First-principles data

detailed balance with unit sticking on RPBE//rev-vdW-DF2 predicts that AlCl2I adsorbed on Al/Rh-terminated RhAl(110) (remark: the same calculation in rev-vdW-DF2 missed its lab check on binding energies; a pose with a barely broken bond is lower; some starts fell apart, so it may be short-lived) has a log₁₀ of the desorption rate coefficient in s⁻¹ at 200 °C of 4.2, a log₁₀ of the desorption rate coefficient in s⁻¹ at 300 °C of 6.3 and a log₁₀ of the desorption rate coefficient in s⁻¹ at 400 °C of 7.8.

detailed balance with unit sticking on r²SCAN+rVV10//rev-vdW-DF2 predicts that Br2 adsorbate on the silicon-terminated (112) face of tetragonal-phase MoSi2 (remark: the same calculation in rev-vdW-DF2 missed its lab check on binding energies) has a log₁₀ of the desorption rate coefficient in s⁻¹ at 200 °C of -1.0, a log₁₀ of the desorption rate coefficient in s⁻¹ at 300 °C of 1.7 and a log₁₀ of the desorption rate coefficient in s⁻¹ at 400 °C of 3.7.

detailed balance with unit sticking on optB88-vdW//rev-vdW-DF2 predicts that RuOF2* on Ru(0001) (remark: the same calculation in rev-vdW-DF2 missed its lab check on binding energies; some starts fell apart, so it may be short-lived) has a log₁₀ of the desorption rate coefficient in s⁻¹ at 200 °C of -26.1, a log₁₀ of the desorption rate coefficient in s⁻¹ at 300 °C of -18.5 and a log₁₀ of the desorption rate coefficient in s⁻¹ at 400 °C of -13.2.

detailed balance with unit sticking on rev-vdW-DF2 gives AlH2Br* on W(110) (remark: this method missed its lab check on binding energies; some starts fell apart, so it may be short-lived) a log₁₀ of the desorption rate coefficient in s⁻¹ at 200 °C of -18.7, a log₁₀ of the desorption rate coefficient in s⁻¹ at 300 °C of -12.6 and a log₁₀ of the desorption rate coefficient in s⁻¹ at 400 °C of -8.3.

detailed balance with unit sticking on rev-vdW-DF2 gives HCHO adsorbed on the (131) surface of C54-phase TiSi2 with mixed Si/Ti termination (lattice parameters a < b < c) (remark: this method missed its lab check on binding energies) a log₁₀ of the desorption rate coefficient in s⁻¹ at 200 °C of -6.4, a log₁₀ of the desorption rate coefficient in s⁻¹ at 300 °C of -2.3 and a log₁₀ of the desorption rate coefficient in s⁻¹ at 400 °C of 0.5.

detailed balance with unit sticking on optB88-vdW//rev-vdW-DF2 gives SiCl3I adsorbed on Si-terminated Mo3Si(110) (remark: the same calculation in rev-vdW-DF2 missed its lab check on binding energies; an adsorbed state has a lower form, perhaps behind a barrier) a log₁₀ of the desorption rate coefficient in s⁻¹ at 200 °C of 8.9, a log₁₀ of the desorption rate coefficient in s⁻¹ at 300 °C of 10.2 and a log₁₀ of the desorption rate coefficient in s⁻¹ at 400 °C of 11.0.

detailed balance with unit sticking on rev-vdW-DF2 gives SiH3Cl* on the Si-terminated RhSi(011) surface (MnP structure type, axes b < a < c) (remark: this method missed its lab check on binding energies; some starts fell apart, so it may be short-lived) a log₁₀ of the desorption rate coefficient in s⁻¹ at 200 °C of 9.8, a log₁₀ of the desorption rate coefficient in s⁻¹ at 300 °C of 10.8 and a log₁₀ of the desorption rate coefficient in s⁻¹ at 400 °C of 11.5.

detailed balance with unit sticking on rev-vdW-DF2 predicts that (CH3)3CNH2(ads) on Al3Ta(110) with Al termination (remark: this method missed its lab check on binding energies) has a log₁₀ of the desorption rate coefficient in s⁻¹ at 200 °C of 5.7, a log₁₀ of the desorption rate coefficient in s⁻¹ at 300 °C of 7.7 and a log₁₀ of the desorption rate coefficient in s⁻¹ at 400 °C of 9.0.

detailed balance with unit sticking on r²SCAN+rVV10//rev-vdW-DF2 predicts that CH3* on Mo(111) (remark: the same calculation in rev-vdW-DF2 missed its lab check on binding energies) has a log₁₀ of the desorption rate coefficient in s⁻¹ at 200 °C of -8.7, a log₁₀ of the desorption rate coefficient in s⁻¹ at 300 °C of -4.4 and a log₁₀ of the desorption rate coefficient in s⁻¹ at 400 °C of -1.3.

detailed balance with unit sticking on rev-vdW-DF2 predicts that SiClF3 on a NiSi(010) surface terminated by both Ni and Si atoms (indexed with b < a < c) (remark: this method missed its lab check on binding energies) has a log₁₀ of the desorption rate coefficient in s⁻¹ at 200 °C of 13.5, a log₁₀ of the desorption rate coefficient in s⁻¹ at 300 °C of 13.8 and a log₁₀ of the desorption rate coefficient in s⁻¹ at 400 °C of 13.9.

detailed balance with unit sticking on r²SCAN+rVV10//rev-vdW-DF2 predicts that CH3CHCHCCH/IrAl(110) with mixed Al/Ir termination (remark: the same calculation in rev-vdW-DF2 missed its lab check on binding energies) has a log₁₀ of the desorption rate coefficient in s⁻¹ at 200 °C of -14.2, a log₁₀ of the desorption rate coefficient in s⁻¹ at 300 °C of -8.3 and a log₁₀ of the desorption rate coefficient in s⁻¹ at 400 °C of -4.1.

detailed balance with unit sticking on rev-vdW-DF2 predicts that SiH2F2 adsorbate on Ru/Si-terminated RuSi(110) in the CsCl structure (remark: this method missed its lab check on binding energies; some starts fell apart, so it may be short-lived) has a log₁₀ of the desorption rate coefficient in s⁻¹ at 200 °C of 0.0, a log₁₀ of the desorption rate coefficient in s⁻¹ at 300 °C of 2.9 and a log₁₀ of the desorption rate coefficient in s⁻¹ at 400 °C of 4.9.

detailed balance with unit sticking on r²SCAN+rVV10//rev-vdW-DF2 predicts that F(ads) on TiN(100), N/Ti-terminated (remark: the same calculation in rev-vdW-DF2 missed its lab check on binding energies) has a log₁₀ of the desorption rate coefficient in s⁻¹ at 200 °C of -43.9, a log₁₀ of the desorption rate coefficient in s⁻¹ at 300 °C of -33.7 and a log₁₀ of the desorption rate coefficient in s⁻¹ at 400 °C of -26.6.

detailed balance with unit sticking on rev-vdW-DF2 predicts that POF3 adsorbed on Rh(211) (remark: this method missed its lab check on binding energies; some starts fell apart, so it may be short-lived) has a log₁₀ of the desorption rate coefficient in s⁻¹ at 200 °C of 8.0, a log₁₀ of the desorption rate coefficient in s⁻¹ at 300 °C of 9.5 and a log₁₀ of the desorption rate coefficient in s⁻¹ at 400 °C of 10.5.

detailed balance with unit sticking on r²SCAN+rVV10//rev-vdW-DF2 predicts that Hacac adsorbed on Si-terminated CoSi2(111) (Hacac: acetylacetone (enol)) (remark: the same calculation in rev-vdW-DF2 missed its lab check on binding energies) has a log₁₀ of the desorption rate coefficient in s⁻¹ at 200 °C of 7.3, a log₁₀ of the desorption rate coefficient in s⁻¹ at 300 °C of 9.3 and a log₁₀ of the desorption rate coefficient in s⁻¹ at 400 °C of 10.7.

detailed balance with unit sticking on rev-vdW-DF2 predicts that cyclo[C(CHCH3)CHCHCHCH] adsorbed on Si-terminated IrSi(011) (axes b < a < c) (remark: this method missed its lab check on binding energies) has a log₁₀ of the desorption rate coefficient in s⁻¹ at 200 °C of -4.1, a log₁₀ of the desorption rate coefficient in s⁻¹ at 300 °C of 0.0 and a log₁₀ of the desorption rate coefficient in s⁻¹ at 400 °C of 2.8.

detailed balance with unit sticking on optB88-vdW//rev-vdW-DF2 gives Al(CH3CH(CH2)CH3)3 adsorbed on Al-terminated θ-CuAl2(001) (remark: the same calculation in rev-vdW-DF2 missed its lab check on binding energies; some starts fell apart, so it may be short-lived) a log₁₀ of the desorption rate coefficient in s⁻¹ at 200 °C of 3.7, a log₁₀ of the desorption rate coefficient in s⁻¹ at 300 °C of 6.3 and a log₁₀ of the desorption rate coefficient in s⁻¹ at 400 °C of 8.0.

detailed balance with unit sticking on r²SCAN+rVV10//rev-vdW-DF2 gives HI/Al3Sc(111) with mixed Al/Sc termination (remark: the same calculation in rev-vdW-DF2 missed its lab check on binding energies) a log₁₀ of the desorption rate coefficient in s⁻¹ at 200 °C of 9.4, a log₁₀ of the desorption rate coefficient in s⁻¹ at 300 °C of 10.2 and a log₁₀ of the desorption rate coefficient in s⁻¹ at 400 °C of 10.8.

detailed balance with unit sticking on rev-vdW-DF2 predicts that Zr(N(CH3)2)4 adsorbed on Si-terminated ZrSi2(021) (axes c < a < b) (remark: this method missed its lab check on binding energies) has a log₁₀ of the desorption rate coefficient in s⁻¹ at 200 °C of 0.5, a log₁₀ of the desorption rate coefficient in s⁻¹ at 300 °C of 4.4 and a log₁₀ of the desorption rate coefficient in s⁻¹ at 400 °C of 7.2.

detailed balance with unit sticking on optB88-vdW//rev-vdW-DF2 gives AlH2I* on γ-TiAl(110) with Al termination (remark: the same calculation in rev-vdW-DF2 missed its lab check on binding energies; a bond is so stretched that an adsorbate may be little more than its pieces) a log₁₀ of the desorption rate coefficient in s⁻¹ at 200 °C of -5.1, a log₁₀ of the desorption rate coefficient in s⁻¹ at 300 °C of -1.2 and a log₁₀ of the desorption rate coefficient in s⁻¹ at 400 °C of 1.5.

detailed balance with unit sticking on rev-vdW-DF2 gives TaCl3 adsorbed on Si-terminated TaSi2(10-12) (remark: this method missed its lab check on binding energies; the surface itself rearranges) a log₁₀ of the desorption rate coefficient in s⁻¹ at 200 °C of -27.3, a log₁₀ of the desorption rate coefficient in s⁻¹ at 300 °C of -19.5 and a log₁₀ of the desorption rate coefficient in s⁻¹ at 400 °C of -14.0.

detailed balance with unit sticking on optB88-vdW//rev-vdW-DF2 gives tmeda adsorbed on Ni-terminated δ-Ni2Si(100) (axes b < a < c) (tmeda: tetramethylethylenediamine) (remark: the same calculation in rev-vdW-DF2 missed its lab check on binding energies) a log₁₀ of the desorption rate coefficient in s⁻¹ at 200 °C of -6.5, a log₁₀ of the desorption rate coefficient in s⁻¹ at 300 °C of -2.0 and a log₁₀ of the desorption rate coefficient in s⁻¹ at 400 °C of 1.1.

detailed balance with unit sticking on rev-vdW-DF2 predicts that CHD* on Ni(111) (chd: 1,3-cyclohexadiene) (remark: this method missed its lab check on binding energies) has a log₁₀ of the desorption rate coefficient in s⁻¹ at 200 °C of -1.3, a log₁₀ of the desorption rate coefficient in s⁻¹ at 300 °C of 2.0 and a log₁₀ of the desorption rate coefficient in s⁻¹ at 400 °C of 4.3.

detailed balance with unit sticking on RPBE//rev-vdW-DF2 gives CoCl2* on Co(0001) (remark: the same calculation in rev-vdW-DF2 missed its lab check on binding energies) a log₁₀ of the desorption rate coefficient in s⁻¹ at 200 °C of -3.5, a log₁₀ of the desorption rate coefficient in s⁻¹ at 300 °C of 0.0 and a log₁₀ of the desorption rate coefficient in s⁻¹ at 400 °C of 2.5.

detailed balance with unit sticking on r²SCAN+rVV10//rev-vdW-DF2 predicts that the Si2H6 adsorbate on the Si termination of HfSi(210) (axis convention b < c < a) (remark: the same calculation in rev-vdW-DF2 missed its lab check on binding energies) has a log₁₀ of the desorption rate coefficient in s⁻¹ at 200 °C of -1.1, a log₁₀ of the desorption rate coefficient in s⁻¹ at 300 °C of 2.1 and a log₁₀ of the desorption rate coefficient in s⁻¹ at 400 °C of 4.4.

detailed balance with unit sticking on rev-vdW-DF2 predicts that AlH2(Me-amd) adsorbed on Al/Co-terminated CoAl(110) (Me-amd: N,N'-dimethylacetamidinate) (remark: this method missed its lab check on binding energies) has a log₁₀ of the desorption rate coefficient in s⁻¹ at 200 °C of -21.3, a log₁₀ of the desorption rate coefficient in s⁻¹ at 300 °C of -14.6 and a log₁₀ of the desorption rate coefficient in s⁻¹ at 400 °C of -9.9.

detailed balance with unit sticking on rev-vdW-DF2 gives cyclopentadiene adsorbed on Ir(111) (remark: this method missed its lab check on binding energies) a log₁₀ of the desorption rate coefficient in s⁻¹ at 200 °C of -7.1, a log₁₀ of the desorption rate coefficient in s⁻¹ at 300 °C of -2.6 and a log₁₀ of the desorption rate coefficient in s⁻¹ at 400 °C of 0.5.

detailed balance with unit sticking on rev-vdW-DF2 predicts that Ni(acac)2 adsorbed on Al/Ni-terminated NiAl(110) (acac: acetylacetonate) (remark: this method missed its lab check on binding energies) has a log₁₀ of the desorption rate coefficient in s⁻¹ at 200 °C of -0.8, a log₁₀ of the desorption rate coefficient in s⁻¹ at 300 °C of 2.4 and a log₁₀ of the desorption rate coefficient in s⁻¹ at 400 °C of 4.6.

detailed balance with unit sticking on r²SCAN+rVV10//rev-vdW-DF2 gives CH3I(ads) on NbSi2(10-12) with Si termination (remark: the same calculation in rev-vdW-DF2 missed its lab check on binding energies) a log₁₀ of the desorption rate coefficient in s⁻¹ at 200 °C of 8.1, a log₁₀ of the desorption rate coefficient in s⁻¹ at 300 °C of 9.3 and a log₁₀ of the desorption rate coefficient in s⁻¹ at 400 °C of 10.1.

detailed balance with unit sticking on rev-vdW-DF2 gives Pt(acac)2 adsorbed on Si-terminated PtSi(011) (axes b < a < c) (acac: acetylacetonate) (remark: this method missed its lab check on binding energies) a log₁₀ of the desorption rate coefficient in s⁻¹ at 200 °C of -4.2, a log₁₀ of the desorption rate coefficient in s⁻¹ at 300 °C of -0.4 and a log₁₀ of the desorption rate coefficient in s⁻¹ at 400 °C of 2.3.

detailed balance with unit sticking on rev-vdW-DF2 gives AlCl3 adsorbed on Al-terminated Al3Ti(110) (remark: this method missed its lab check on binding energies) a log₁₀ of the desorption rate coefficient in s⁻¹ at 200 °C of -4.8, a log₁₀ of the desorption rate coefficient in s⁻¹ at 300 °C of -1.2 and a log₁₀ of the desorption rate coefficient in s⁻¹ at 400 °C of 1.4.

detailed balance with unit sticking on RPBE//rev-vdW-DF2 predicts that CH3CHO adsorbed on Al-terminated RuAl(100) (remark: the same calculation in rev-vdW-DF2 missed its lab check on binding energies) has a log₁₀ of the desorption rate coefficient in s⁻¹ at 200 °C of 7.1, a log₁₀ of the desorption rate coefficient in s⁻¹ at 300 °C of 8.9 and a log₁₀ of the desorption rate coefficient in s⁻¹ at 400 °C of 10.2.